First-principles data

## Hf$_{3}$Ti$_{2}$In [No. 65], at 6 GPa
MS-PBEl results
calculated band gap E$_{g}$: 0.00 eV

## CoPdAg2In [P3m1]
LDA results
net magnetic moment μ: 0.35 Bohr magnetons per atom

## SrRuTeO6 [P312], at 20 GPa
r2SCAN+D3(BJ) results
largest on-site spin moment: 1.250 μB

## SrPdCl$_{6}$ [No. 148]
PET-MAD-S 1.6+D3(BJ) (machine-learned potential) results
bulk elastic modulus: 29 GPa

## Sc$_{2}$Te$_{3}$ [No. 11]
SCAN results
calculated smallest direct gap: 0.645 eV

## Zn3SSeTe [Cm, no. 8], shear strain of +3.38% between the [001] and [010] directions
r2SCANh results
calculated band gap E$_{g}$: 2.18 eV

## MgCN$_{2}$ [No. 166], -3% uniaxial strain along [11-20]
MS1 results
elastic strain energy: 4.817 meV per atom
uniaxial tensile stress (negative in compression): -4.353 GPa

## NaLiO$_{2}$ [No. 187]
HISS results
lowest optical phonon frequency at Γ (imaginary shown as negative): 42.57 cm-1

## CaLaAgCu [F-43m]
PET-OMAD-S (machine-learned potential) results
volume per atom: 24.1 Å³ per atom

## W$_{2}$Mo$_{2}$SSe$_{7}$ [No. 156]
rMS-RPBEl results
calculated band gap E$_{g}$: 0.63 eV

## Mg$_{3}$ZnGe$_{2}$O$_{8}$ [No. 8]
r²SCAN results
highest Γ-point phonon frequency of the simulation cell: 741.8 cm-1

## HfNiBi [F-43m], +1.5% biaxial strain in the (110) plane
SevenNet-0 (machine-learned potential) results
lowest optical phonon frequency at Γ (imaginary shown as negative): 113.7 cm-1